{"compound": "V_O–F complex near the a-HfO2/a-SiO2 interface", "system": "1.5 Å into the amorphous SiO2 from interface 1", "method": "r²SCAN", "remark": "one site in one model; not checked against measurements", "E_b(F) at constant q = +1 (vs. free F atom, E_b > 0 means bound) [eV]": 6.98, "E_b(F) at constant q = 0 (vs. free F atom, E_b > 0 means bound) [eV]": 5.19, "energy released on binding a free F atom, with the Fermi level at the valence-band maximum of amorphous HfO2 [eV]": 3.92, "binding energy E_b referenced to an isolated F atom, positive for a bound state, for the Fermi level at the middle of the amorphous HfO2 band gap [eV]": 6.15, "E_b(F) at E_F = E_C of a-HfO2 (vs. free F atom, E_b > 0 means bound) [eV]": 5.19}
{"compound": "an In dangling bond (backed by two P and one O) with added F near the interface of Al2O3 on In-terminated InP(001)", "system": "0.3 Å into the InP from interface 2, the lower cation-terminated (001) face of InP against Al2O3", "method": "HISS", "remark": "one site in one model; the site was built around H, so may be tight; a lower structure may be missing; the passivant also bonds to other atoms; not checked against measurements", "E_b(F) at constant q = 0 (vs. free F atom, E_b > 0 means bound) [eV]": 5.71}